Simulation summary

| formula | theory | I-Si distance in the transition state (breaking bond) [Å] | magnitude of the transition state's imaginary frequency (rigid slab) [cm-1] | net Bader charge on the adsorbate in the transition state [e] | zero-point correction to the forward barrier [eV] |
|---|---|---|---|---|---|
| *SiHI2 → *SiHI + *I on the Co/Si-terminated CoSi(100) facet | rev-vdW-DF2 | 3.10 | 14 | -0.23 | -0.02 |
| dissociation of adsorbed SiI2 into SiI* and I* on Si-terminated NbSi2(10-12) | rev-vdW-DF2 | 2.88 | 33 | -0.37 | -0.01 |
| dissociation of adsorbed SiI2 into SiI* and I* on Si-terminated TaSi2(10-12) | rev-vdW-DF2 | 2.91 | 41 | -0.40 | -0.01 |
| surface reaction cyclo[CH(SiI)CHCHCHCH]* → cyclo[CH(Si)CHCHCHCH]* + I* over the Si-terminated (111) plane of NiSi2 | rev-vdW-DF2 | 3.06 | 50 | -1.11 | -0.01 |